r2SCAN+rVV10 run on monoclinic GeBrF (P2_1/m, no. 11) finished: mean atoms-in-molecules (AIM) basin volume for Ge = 19.4 Å3, mean atoms-in-molecules (AIM) basin volume for Br = 34.3 Å3, mean atoms-in-molecules (AIM) basin volume for F = 15.1 Å3
r2SCAN meta-GGA run on tetragonal AlZnPdNi (P4mm, no. 99) finished: mean atoms-in-molecules (AIM) basin volume for Ni = 15.3 Å3, mean atoms-in-molecules (AIM) basin volume for Pd = 18.7 Å3, mean atoms-in-molecules (AIM) basin volume for Zn = 11.6 Å3, mean atoms-in-molecules (AIM) basin volume for Al = 5.8 Å3
r2SCAN+rVV10 run on tetragonal Bi2Ga2Ba (I4/mmm, no. 139) finished: mean atoms-in-molecules (AIM) basin volume for Ba = 28.6 Å3, mean atoms-in-molecules (AIM) basin volume for Ga = 22.7 Å3, mean atoms-in-molecules (AIM) basin volume for Bi = 35.9 Å3
r2SCAN+rVV10 run on C10H13N3O3 (P21) finished: mean atoms-in-molecules (AIM) basin volume for C = 9.0 Å3, mean atoms-in-molecules (AIM) basin volume for H = 5.8 Å3, mean atoms-in-molecules (AIM) basin volume for O = 16.7 Å3, mean atoms-in-molecules (AIM) basin volume for N = 10.5 Å3
r2SCAN meta-GGA run on rhombohedral In2Rh2Mg3 (R-3m, no. 166) finished: mean atoms-in-molecules (AIM) basin volume for Mg = 6.5 Å3, mean atoms-in-molecules (AIM) basin volume for Rh = 30.6 Å3, mean atoms-in-molecules (AIM) basin volume for In = 23.8 Å3
r2SCAN meta-GGA run on tetragonal CuNi4La2As3 (P-4m2, no. 115) finished: mean atoms-in-molecules (AIM) basin volume for La = 20.2 Å3, mean atoms-in-molecules (AIM) basin volume for Ni = 13.4 Å3, mean atoms-in-molecules (AIM) basin volume for Cu = 13.8 Å3, mean atoms-in-molecules (AIM) basin volume for As = 19.4 Å3
r2SCAN meta-GGA run on triclinic Ru3Sr2O10 (P-1, no. 2) finished: mean atoms-in-molecules (AIM) basin volume for Sr = 17.6 Å3, mean atoms-in-molecules (AIM) basin volume for Ru = 9.8 Å3, mean atoms-in-molecules (AIM) basin volume for O = 13.5 Å3
r2SCAN meta-GGA run on monoclinic NaZn3H2As3O12 (C2/c, no. 15) finished: mean atoms-in-molecules (AIM) basin volume for Na = 8.6 Å3, mean atoms-in-molecules (AIM) basin volume for Zn = 9.0 Å3, mean atoms-in-molecules (AIM) basin volume for H = 1.2 Å3, mean atoms-in-molecules (AIM) basin volume for As = 7.5 Å3, mean atoms-in-molecules (AIM) basin volume for O = 14.2 Å3
r2SCAN meta-GGA run on hexagonal ZnSrSi (P6_3/mmc, no. 194) finished: mean atoms-in-molecules (AIM) basin volume for Sr = 20.0 Å3, mean atoms-in-molecules (AIM) basin volume for Zn = 21.4 Å3, mean atoms-in-molecules (AIM) basin volume for Si = 30.4 Å3
r2SCAN meta-GGA run on La2Rh5Cu5 (Pmmm) finished: mean atoms-in-molecules (AIM) basin volume for La = 20.2 Å3, mean atoms-in-molecules (AIM) basin volume for Rh = 18.2 Å3, mean atoms-in-molecules (AIM) basin volume for Cu = 12.7 Å3
r2SCAN meta-GGA run on orthorhombic CuRh6Nb5 (Immm, no. 71) finished: mean atoms-in-molecules (AIM) basin volume for Nb = 13.2 Å3, mean atoms-in-molecules (AIM) basin volume for Rh = 17.4 Å3, mean atoms-in-molecules (AIM) basin volume for Cu = 11.6 Å3
r2SCAN meta-GGA run on monoclinic PdCa4Ba (P2_1/m, no. 11) finished: mean atoms-in-molecules (AIM) basin volume for Ba = 48.4 Å3, mean atoms-in-molecules (AIM) basin volume for Ca = 35.3 Å3, mean atoms-in-molecules (AIM) basin volume for Pd = 62.1 Å3
r2SCAN+rVV10 run on Ba6AlSb2 (P-62m) finished: mean atoms-in-molecules (AIM) basin volume for Ba = 34.9 Å3, mean atoms-in-molecules (AIM) basin volume for Al = 57.6 Å3, mean atoms-in-molecules (AIM) basin volume for Sb = 57.5 Å3
r2SCAN meta-GGA run on cubic Cu2TiZr (Fm-3m, no. 225) finished: mean atoms-in-molecules (AIM) basin volume for Zr = 14.9 Å3, mean atoms-in-molecules (AIM) basin volume for Ti = 12.2 Å3, mean atoms-in-molecules (AIM) basin volume for Cu = 18.4 Å3
r2SCAN meta-GGA run on cubic SnIrRhMg (F-43m, no. 216) finished: mean atoms-in-molecules (AIM) basin volume for Mg = 5.0 Å3, mean atoms-in-molecules (AIM) basin volume for Rh = 19.2 Å3, mean atoms-in-molecules (AIM) basin volume for Ir = 23.0 Å3, mean atoms-in-molecules (AIM) basin volume for Sn = 15.3 Å3
r2SCAN+rVV10 run on triclinic HgPbK2I6 (P1, no. 1) finished: mean atoms-in-molecules (AIM) basin volume for K = 23.8 Å3, mean atoms-in-molecules (AIM) basin volume for Pb = 27.5 Å3, mean atoms-in-molecules (AIM) basin volume for Hg = 26.1 Å3, mean atoms-in-molecules (AIM) basin volume for I = 53.6 Å3